Computed values

gas-phase dissociation Mo(OMe)4 → Mo(OMe)3 + OCH3 / ωB97M-V//ωB97X-D3(BJ) (remark: not checked against measurements; a ground state's spin is unsure) / dissociation energy at 0 K: 3.14 eV
gaseous InMe(iBu), name: isobutyl(methyl)indium / binary-encounter-Bethe (BEB) theory on Hartree-Fock orbitals with an ωB97M-V threshold (remark: not checked against measurements) / Maxwellian electron-impact ionization rate coefficient at T_e = 2 eV: 1.1e-15 m³/s / Maxwellian electron-impact ionization rate coefficient at T_e = 3 eV: 5.8e-15 m³/s / Maxwellian electron-impact ionization rate coefficient at T_e = 5 eV: 2.9e-14 m³/s / Maxwellian electron-impact ionization rate coefficient at T_e = 10 eV: 1.3e-13 m³/s
C-adsorbed bcc Mo(111), 1 C atom per simulation cell, cell cross-section parallel to the surface: 155 Å² / DFT-r2SCAN (remark: not checked against measurements) / share of surface-reflected electrons that conserve k∥: 0.75 / electron interband reflection coefficient: 0.46
wurtzite AlN (P63mc), Pt on Al's site, charge -3, Pt relaxed off the site / PBEsol (partly with r2SCAN force constants) + T-matrix (remark: not checked against measurements; the defect's scattering is probably a little low; a weak resonance can come from the cell's size) / frequency of resonant phonon scattering: 1.8 THz
LaF3 (0001) surface, reaction La* + 3 F* + SiCl4(g) → La vacancy + LaF2Cl(g) + SiFCl3(g) at a top La atom (originally bonded to 9 F), simulation cell with a 1.33 nm² cross-section parallel to the surface / ωB97M-V//r2SCAN+rVV10 (remark: r2SCAN+rVV10 missed its lab check on which materials etch) / overall ΔE per removed atom: 5.97 eV
InGaZnO4 in the amorphous phase, O atom (bonded to 2 In and 2 Zn at 1.98 to 2.23 Å), defect-free, melt-quenched sample 6 / LAK on r2SCAN geometries (remark: such values missed their lab check; a learned potential made the glass) / C_Q (e²qQ/h) of ¹⁷O: -1.67 MHz
bare CoSi2(111), ending in a Si-Co-Si trilayer, C atom (bonded to H and 2 O) of intact adsorbed HCOOH, coverage 0.91 per nm² / RPBE ΔSCF on r2SCAN+rVV10 geometries (remark: not checked against measurements; at best metastable, as a reacted form is lower) / ΔE_B(C 1s) with Φ of the adsorbate-free surface added, referenced to the C site bonded to H and 2 O in gaseous HCOOH: -3.13 eV
bare β-Si3N4 (0001) surface, O atom (bonded to H and C) of intact adsorbed acetic acid, surface coverage 0.67 nm⁻² / r2SCAN ΔSCF on r2SCAN+rVV10 geometries (remark: its lab check passed, but had no case like this; the surface is metastable, as it has a lower form; at best metastable, as a reacted form is lower) / E_B(O 1s) (adsorbate-free surface E_vac = 0, calibrated to one experimental line): 538.02 eV
gaseous AlFI2, N2 bath gas at 100 Pa, reactant at 10 Pa / unimolecular rate theory on ωB97M(2)//PBE0-D3(BJ) (remark: the same calculation in ωB97M-V missed its lab check on main-group rates) / common logarithm of the upper bound to the total one-step unimolecular thermal decomposition rate in s⁻¹ at 100 °C: -32.2 / common logarithm of the upper bound to the total one-step unimolecular thermal decomposition rate in s⁻¹ at 200 °C: -22.8 / common logarithm of the upper bound to the total one-step unimolecular thermal decomposition rate in s⁻¹ at 300 °C: -16.8 / common logarithm of the upper bound to the total one-step unimolecular thermal decomposition rate in s⁻¹ at 400 °C: -12.6
initially bare Si0.5Ge0.5(100), with buckled dimers (p(2×2)), after adsorbing 9.8 F per nm², reaction 1/2 F2(g) → F(surface), simulation cell with a 1.23 nm² cross-section parallel to the surface / r2SCAN+rVV10 (remark: this method missed its lab check on metals; a rebuilt layer, which a real surface needn't reach; one random arrangement of the alloy) / mean ΔE_rxn from zero up to this coverage: -4.52 eV / avg. reaction energy, initial coverage 8.2 nm⁻², final coverage as stated: -4.45 eV
gas-phase reaction BH(NMe2)2 → BH(NMe2) + NMe2 / a collision-limit estimate on CCSD(T)//PBE0-D3(BJ) (remark: not checked against measurements) / log10 of the upper limit to the high-pressure-limit rate constant (s⁻¹) at 200 °C: -31.7 / log10 of the upper limit to the high-pressure-limit rate constant (s⁻¹) at 300 °C: -22.7 / log10 of the upper limit to the high-pressure-limit rate constant (s⁻¹) at 400 °C: -16.3
bare C54-TiSi2(001), surface Ti atom (bonded to 8 Si, and to N of the adsorbate; level with the adsorbate-free surface's top heavy atom) beside intact adsorbed pyrrole, coverage 0.64 per nm² / RPBE ΔSCF on r2SCAN+rVV10 geometries (remark: its lab check passed, but had no case like this; the thin slab distorts; the surface is metastable, as it has a lower form; its calibration, in a metal, may not carry over) / Ti 2p3/2 core-electron binding energy (CEBE) from E_F on a scale anchored to one measured line: 453.90 eV
O at the coincidence interface of Mo(110) with N-terminated wurtzite AlN(000-1), substituting for Mo 1.7 Å from the interface plane, one solute atom per 0.84 nm², matched at 6:5 surface cells, rotated by 19.5°, AlN strained by 1.4% and -0.6% / DFT-r2SCAN (remark: not checked against measurements; an idealized interface, with no sites tried inside the AlN; a lower, rearranged form isn't counted; the solute relaxes over 1 Å off that site) / segregation energy from interstitial solution in bulk molybdenum (negative when the solute is bound): -2.10 eV
Cu (Fm-3m), P_Cu at the unstable stacking fault along the 1/6[11-2] slip path on (111) / RPBE on r2SCAN geometries (remark: not checked against measurements) / E_seg at the site nearest the fault plane, negative for binding: -0.117 eV
the asymmetric 35.4° grain boundary (1 -4 1)/(-11 -4 5) (Σ27) in CsCl-type OsAl / RPBE (remark: not checked against measurements) / excess energy of the grain boundary per unit area: 1.51 J/m²
LaHg3 intermetallic (P63/mmc), relaxed using the r2SCAN functional / r2SCAN+SOC + Boltzmann transport with a constant mean free path (remark: the same calculation in r2SCAN missed its lab check; the mean Hall coefficient's sign depends on the scattering that is assumed) / low-field ordinary Hall constant at 295 K for a field applied along the a direction (positive if hole-like): -1.56 ×10⁻¹⁰ m³/C / low-field ordinary Hall coefficient R_H at 295 K for B ∥ c: 1.02 ×10⁻¹⁰ m³/C / ordinary R_H at 295 K (low-field limit, directional average, negative if electron-like): -0.700 ×10⁻¹⁰ m³/C
CH2C(C)CH2* → CH2CCH2* + C* reaction on aluminum-terminated θ-CuAl2(001) / harmonic transition-state theory on RPBE//rev-vdW-DF2 (remark: the saddle has no imaginary mode on a rigid slab; a much lower path may exist) / log10(k_rev/s⁻¹) at 300 °C, per site at unit coverages: 0.2
Al2SiO5 glass, reaction Si-O + HF → Si-F + H-O of one molecule with one Si-O bond, one scissile bond (1.57 Å, chosen for a low TS), attacked Si center bound to 4 O, leaving-group O to 1 Si and 1 Al at 121° to the scissile bond / rev-vdW-DF2 on r2SCAN+rVV10 geometries (remark: barely checked against measurements; a learned potential made the glass; other bonds change too; probably about 0.2 eV too low, to judge by coupled cluster on molecules; the search is unsure in glasses with a metal; the attacked bond doesn't fully break) / ΔE‡ (relative to the separated gas molecule and glass): -0.09 eV / activation energy relative to the molecule's lowest-energy state next to the bond: 0.08 eV
wurtzite BeO (P63mc), N on O's site, charge -1, no free-carrier scattering, averaged over directions / HSE06 (partly with r2SCAN force constants) + T-matrix and Boltzmann transport (remark: the same calculation in r2SCAN missed its lab check on dopants that give free carriers; the defect's scattering is probably a little low; the change in the bonds probably reaches beyond the atoms calculated) / κ_lat(300 K) at a defect concentration of 1×10¹⁷ cm⁻³: 382 W m-1 K-1 / phonon thermal conductivity at 300 K and a defect density of 1 × 10¹⁸ cm⁻³: 382 W m-1 K-1 / κ_ph (T = 300 K, n_def = 1 × 10¹⁹ cm⁻³): 375 W m-1 K-1 / lattice thermal conductivity (LTC) with 1 × 10^20 defects/cm^3 at T = 300 K: 325 W m-1 K-1 / phonon heat conductivity for 1 × 10²¹ defects per cubic centimeter at 300 K: 192 W m-1 K-1
t-HfO2 (P42/nmc), polar-phase (011) in-plane lattice, ε_∥ = 0%, this phase in its lowest-energy epitaxial orientation / r2SCAN+rVV10 (remark: this method missed its lab check; functionals disagree widely) / ⟨ε^S⟩, static relative permittivity: 99.7 / clamped static out-of-plane κ for a fourfold axis lying in the film plane: 168.2 / smallest eigenvalue of the static ε_r tensor at zero strain change: 16.6 / median principal value of the static relative permittivity tensor, constant strain: 114.4 / highest principal component of the static clamped-strain permittivity: 168.2
the reaction COOH* → CO2* + H* on Al-terminated RuAl(100) / harmonic transition-state theory on RPBE//rev-vdW-DF2 / decadic logarithm of the forward rate coefficient in s⁻¹ at 200 °C: -3.1 / decadic logarithm of the forward rate coefficient in s⁻¹ at 300 °C: -0.4 / decadic logarithm of the forward rate coefficient in s⁻¹ at 400 °C: 1.5 / log10(k_rev/s⁻¹) at 300 °C, per site at unit coverages: -5.0
single Cu atom adsorbed on clean RuO2(110), non-reacted adsorption configuration / RPBE (remark: the same calculation in r2SCAN+rVV10 missed its lab check; the slab's magnetism may be an artefact) / energy gain on adsorption of an isolated atom, E(slab) + E(free atom) − E(adatom/slab): 1.71 eV
gas-phase dissociative electron attachment e⁻ + BMe2(OCH2CF3) → BMe2⁻ + OCH2CF3 / PBE0-D3(BJ)//ωB97X-D3(BJ) (remark: not checked against measurements) / thermochemical threshold at 0 K: 5.77 eV
the aqueous cleavage of the Si-N bond of Si(OH)2F-NHSiH3 (a cluster model of silicon nitride) by water (helped by H3PO4), 3 further explicit waters, etchant at 1 mol/L, associative path / r2SCAN-D4/SMD//B3LYP-D4 (remark: this method missed its lab check; in ωB97M-V/SMD it lies below a neighboring minimum, so is no barrier from that side) / Gibbs free energy change at 25 °C from the isolated reactants to the third transition state (transfer of hydrogen): 23.2 kJ/mol
WO3(001) (monoclinic, clean surface), ordered monolayer of the carboxylic acid C7H6O2 (R-COOH → RCOO* + H*, R = phenyl, H* on a surface anion) / r2SCAN+rVV10 on rev-vdW-DF2 geometries (remark: this kind of calculation missed its lab check; at one density or more, protons moved, so the layer isn't quite the equation's product) / optimal packing density in terms of energy per molecule, comparing 1.84 and 3.69: 3.69 molecules/nm²
amorphous oxide with a metal composition of In:Ga:Zn = 3:1:1, Zn atom (neighbours O at 2.03, 2.03, 2.04 and 2.09 Å; nearest metal Zn at 3.14 Å; 4.59 Å from the defect) at an O vacancy (charge +1; the missing O was bonded to 2 In and 1 Ga; nearest metals Ga at 1.8 Å, In at 2.0 Å, In at 2.9 Å, In at 3.3 Å and Zn at 3.3 Å) / LAK on r2SCAN geometries (remark: not checked against measurements; a learned potential made the glass; the isotropic part lacks core polarization; this form is never the stable one in HSE06) / A_iso(⁶⁷Zn): 37.7 MHz / ⁶⁷Zn hyperfine principal value (smallest in magnitude): 36.1 MHz / zinc-67 principal hyperfine parameter A of intermediate magnitude: 36.5 MHz / principal ⁶⁷Zn HFCC (largest in magnitude): 40.5 MHz
defect complex of an oxygen vacancy and an added hydrogen atom near the a-HfO2/a-InGaZnO4 heterointerface, at a depth of 1.0 Å in amorphous InGaZnO4 from interface 1 / DFT-r2SCAN (remark: one site in one model; shallow levels aren't counted; the passivant doesn't stay bonded at the defect; includes a wider rearrangement of the stack) / charge state stable throughout the band gap of amorphous InGaZnO4: 3 e
(100) face of ZnCl2 in the δ phase, reaction Zn* + 2 Cl* + CO(g) → Zn vacancy + ZnCl2(CO)(g) at a top Zn atom (originally bonded to 4 Cl), simulation cell with a 1.82 nm² cross-section parallel to the surface / rev-vdW-DF2//r2SCAN+rVV10 (remark: not checked against measurements) / overall ΔE per removed atom: 2.09 eV
gas-phase ligand exchange between WF6 and SiH2Cl2 to form WClF5 and SiH2ClF / CCSD(T)//ωB97X-D3(BJ) (remark: not checked against measurements) / 298 K reaction enthalpy: -10.2 kJ/mol
hexagonal 2H-MoS2 (P63/mmc) with S sites 1% occupied by P (3.7×10²⁰ dopants/cm³), ordered uncharged dopants in a bulk layered crystal, r2SCAN+rVV10-optimized lattice of the undoped material, spin-orbit effects ignored / TASK on r2SCAN+rVV10 geometries (remark: not checked against measurements) / folding-corrected band slope dE/dk at the Fermi surface relative to the undoped band's: 0.95 / Bloch character of the unfolded band at the Fermi energy: 82 % / phosphorus admixture in the band at the Fermi energy: 4.4 % / projection of the pristine host band onto the atom the dopant replaces, at the Fermi surface: 0.3 %
Mg-substituted wurtzite ZnO (25% cation-site substitution), fully relaxed, single Zn36Mg12O48 SQS, single domain / r2SCAN+rVV10 (remark: not checked against measurements) / e33 piezoelectric coefficient: 1.41 C/m² / e31 piezoelectric coefficient: -0.66 C/m² / e15 piezoelectric coefficient: -0.50 C/m² / clamped-film piezoelectric coefficient e31,f: -1.43 C/m²
monoclinic ZrO2, manganese replacing zirconium / DFT-HSE06 (remark: the carriers may be the host's own; a charge may not be stable; this method missed its lab check) / maximum stable charge state, q_max: 3 e